Computed values

We ran DFT-PBEsol on a chlorine atom occupying an oxygen lattice site (next to 3 Sn) in SnHfO₄ [P3̄m1, No. 164] (1-in-16 replacement) (remark: doubtful: it includes the strain energy of another functional's geometry) and found that its substitution energy is 2.0 eV.

When a potassium atom occupying a rubidium lattice site (17-fold site) in Sn₂Au₇Rb₄ [R3̄m, No. 166] (1-in-8 replacement) is calculated with DFT-PBE, the substitution energy is 0.0 eV.

When Si substituting for Ga in Ru3Ga [P63/mmc] (1 in 6) is calculated with DFT-PBE, the substitution energy is -0.5 eV.

When an antimony atom occupying a silicon lattice site in chromium silicon telluride [R3̄, No. 148] (1-in-6 replacement) is calculated with DFT (LDA) (remark: doubtful: it includes the strain energy of another functional's geometry), the substitution energy is 0.5 eV.

We ran DFT (LDA) on an aluminum atom occupying a tin lattice site in inverse spinel magnesium orthostannate [Imma, No. 74] (1-in-4 replacement) (remark: doubtful: it includes the strain energy of another functional's geometry) and found that its substitution energy is -1.6 eV.

When Al substituting for Si in Co3NiSi8 [Pm-3m] (1 in 16) is calculated with DFT-PBE, the substitution energy is 0.0 eV.

We ran DFT-PBE on Sb substituting for Si in MnP-type PdSi [Pnma] (1 in 16) (remark: doubtful: it includes the strain energy of another functional's geometry) and found that its substitution energy is 1.2 eV.

We ran DFT-PBE on F substituting for O in Na2MoO4 [I41/amd] (1 in 16) (remark: doubtful: it includes the strain energy of another functional's geometry) and found that its substitution energy is 0.7 eV.

We ran PET-OMAD-S (machine-learned potential) on a boron atom occupying a carbon lattice site in Al₂Zr₄CS [P3̄m1, No. 164] (1-in-4 replacement) and found that its substitution energy is 1.2 eV.

When a silicon atom occupying an antimony lattice site (site 1 of 3) in BiSb₃Se₆ [Cm, No. 8] (1-in-9 replacement) is calculated with DFT-PBEsol (remark: doubtful: it includes the strain energy of another functional's geometry), the substitution energy is 0.6 eV.

We ran PBE+D3 on a bismuth atom occupying a selenium lattice site in In₂SeS [P6̄m2, No. 187] (1-in-8 replacement) (remark: doubtful: it includes the strain energy of another functional's geometry) and found that its substitution energy is 2.0 eV.

We ran optB88-vdW on As substituting for Si (site 1 of 3) in Ge7Si3 [Cm] (1 in 9) (remark: doubtful: it includes the strain energy of another functional's geometry) and found that its substitution energy is 0.5 eV.

We ran PBE+D3 on Ag substituting for Zn in CdZnSSe [R3m] (1 in 7) (remark: doubtful: it includes the strain energy of another functional's geometry) and found that its substitution energy is 1.5 eV.

When a selenium atom occupying an arsenic lattice site (next to 3 Al and 1 Ga) in Al₃Ga₄BN₄As₄ [P3m1, No. 156] (1-in-8 replacement) is calculated with MACE-MPA-0 (machine-learned potential), the substitution energy is -0.4 eV.

We ran DFT-PBE on a cobalt atom occupying a copper lattice site in copper gallium telluride [R3̄m, No. 166] (1-in-7 replacement) and found that its substitution energy is -0.1 eV.

When a niobium atom occupying a titanium lattice site in Al₃GaTi₄ [Pmmm, No. 47] (1-in-16 replacement) is calculated with AM05 (remark: doubtful: it includes the strain energy of another functional's geometry), the substitution energy is 0.2 eV.